Computed values

| compound | system | method | remark | projectile's kinetic energy 1.2 fs into the simulation [eV] | projectile's kinetic energy 7.1 fs into the simulation [eV] | projectile's kinetic energy 13 fs into the simulation [eV] | projectile's kinetic energy 20.5 fs into the simulation [eV] | projectile's kinetic energy 21.9 fs into the simulation [eV] | projectile's kinetic energy 51.2 fs into the simulation [eV] |
|---|---|---|---|---|---|---|---|---|---|
| H/Si(111) at 1 ML on top Si sites with 7.8 H atoms per nm² swapped for F | one impact of a neutral 25 eV Ar atom, perpendicular incidence, target point 0.1 Å from the highest Si, line 0.10 Å from F lying 1.6 Å above the top and 0.10 Å from Si lying at the top, substrate at 0 K, depth zero at the host's highest atom and negative above it | r2SCAN molecular dynamics | one trajectory, not a mean | 25.00 | 24.85 | 22.89 | 9.44 | 6.63 | 0.50 |